{"compound": "homogeneous gas-phase silylation step InF3 + SiH4 → In(SiH3)F2 + HF", "method": "PBE0-D3(BJ)//ωB97X-D3(BJ)", "remark": "not checked against measurements", "activation enthalpy at 298 K (from separated reactants, singlet path) [kJ/mol]": 66.0}
{"compound": "gas-phase reaction SiH2F2 → SiF2 + H2", "method": "ωB97M-V//PBE0-D3(BJ)", "remark": "this method missed its lab check on main-group barriers", "activation enthalpy at 298 K (one step) [kJ/mol]": 355.5}
{"compound": "the gas-phase reaction WF6 + SiH4 → WHF5 + SiH3F", "method": "r2SCAN-D4//PBE0-D3(BJ)", "remark": "not checked against measurements", "activation enthalpy at 298 K (one step, from separated reactants) [kJ/mol]": 105.0}
{"compound": "gas-phase reaction Hf(CH3O)(MeCp)2(CH3) + B(OH)(OSiH3)2 → Hf(OB(OSiH3)2)(MeCp)2(CH3) + CH3OH", "system": "second reactant: a molecular model of boron's hydroxyl; surface modeled: silica", "method": "r2SCAN-D4//ωB97X-D3(BJ)", "remark": "not checked against measurements", "activation enthalpy at 298 K (from separated reactants, singlet path) [kJ/mol]": -8.7}